{"compound": "PdGe2O6", "space_group": "P-31m", "method": "hybrid DFT (HSE06)", "theoretical band gap [eV]": 1.87}
{"compound": "La₃RuON₄", "space_group": "P4/mbm", "method": "r2SCAN+rVV10", "formation energy [eV per atom]": -1.33}
{"compound": "ZnBeSi2N4", "space_group": "I-4", "method": "hybrid DFT (HSE06)", "volume [Å³ per atom]": 9.3}
{"compound": "PbSnSe4", "space_group": "P4122", "method": "DFT (r2SCAN)", "density [g/cm³]": 6.21, "energy above competing phases [meV/atom]": 176, "cohesive energy [eV/atom]": 2.96}